First-principles data

At the PBEsol ΔSCF on r2SCAN+rVV10 geometries level, an F atom (bonded to Ir of the surface; one of 2 alike) of the adsorbed product of the step WF5* → WF4* + F* (earlier: WF6 dissociates at its bond to F) on clean Ir(111) surface (θ = 0.98 nm⁻²) (remark: not checked against measurements; the product may have lower forms) shows a F 1s core-electron binding energy shift (ΔCEBE) relative to F bound to W in an isolated WF6 molecule once the adsorbate-free substrate's work function is added of -5.79 eV.
According to harmonic transition-state theory on rev-vdW-DF2, the reaction Mo((CH3)3CNH)((CH3)3CN)(NH)* → Mo((CH3)3CNH2)((CH3)3CN)N* on Mo/N-terminated β-Mo2N(001) (remark: this method missed its lab check on barriers) has a log10(k_f/s⁻¹) at 200 °C of -7.5, a log10(k_f/s⁻¹) at 300 °C of -3.9, a log10(k_f/s⁻¹) at 400 °C of -1.4 and a log10 of the reverse rate constant in s⁻¹ at 300 °C of 2.0.
At the r²SCAN level, one F atom replacing one O atom in a-InGaZnO4 at a reduced density of 5.24 g/cm³ (O site, originally CN = 3 with r(O–Ga) = 1.86, 1.88 Å and r(O–Zn) = 2.04 Å) (remark: a learned potential made the glass; not checked against measurements; one site in one model; in a larger cell the conduction band may take its electrons) shows a (-1/+1) thermodynamic transition level below the conduction band edge of -0.89 eV.
At the LDA on r2SCAN+rVV10 geometries level, an La_Hf + V_O complex at the (100)-plane 180° domain wall in Pca2₁ orthorhombic HfO2 (with the tetragonal pattern reversed and the polar layers in register, charge +1, defect at (0, 0, 0) and (-0.25, -0.25, -0.25) of the non-polar parent's cell, 3-fold O site, one defect per 51 Å² of wall, wall moving with oxygen crossing the cation plane) (remark: not checked against measurements) shows an activation energy for motion of an equal area of pristine domain wall of 0.124 eV.